Calculated properties

PBE predicts that tetragonal ordered Ge0.5Si0.5C in P-4m2 has an atomic volume of 11 Å^3/atom.

r2SCAN predicts that cubic YC6 in Pm-3m has a D(E) averaged from about 0.2 eV below to about 0.2 eV above E_F of 0.295 states/eV per atom.

PBEsol predicts that tetragonal NbHfSr2O6 in P4/mmm (at 5 GPa) has an a-axis length of 4.021 Å, a unit cell dimension c of 8.066 Å, a ρ of 6.908 g/cm^3, an average distance from each atom to its closest neighbor of 2.172 Å and a ⟨d⟩ from the Nb site to its 6 NNs of 2.005 Å.

SevenNet-0 (machine-learned potential) gives monoclinic NbTa5 in P2/m (+1% biaxial strain in the (001) plane) an atomic volume of 18 Å^3/atom.

PBEsol gives tetragonal ordered In0.5Al0.5P in P-4m2 (+0.8% uniaxial strain along [001]) a strain-induced change in total energy of 0.300 meV atom⁻¹ and a σ_uniaxial (tensile > 0) of 0.541 GPa.

PBEsol predicts that tetragonal ordered Ga0.25Al0.75S in I-42m (at 7.5 GPa) has a volumetric change of -14.73 %.

PBE predicts that orthorhombic MoW2S9 in Cmmm (at 3 GPa) has a longest center-to-vertex distance in the S coordination polyhedron of 2.340 Å and a volumetric change of -3.985 %.

r2SCAN gives B2 TiRu in Pm-3m a D(E) averaged from about 0.2 eV below to about 0.2 eV above E_F of 0.237 states/eV per atom, an average v_F of 6.662 10⁵ m/s, a ħω_p (directional average) of 4.658 eV and a direction-averaged resistivity scaling figure of merit (ρ_0λ) of 16.88 10⁻¹⁶ Ω m².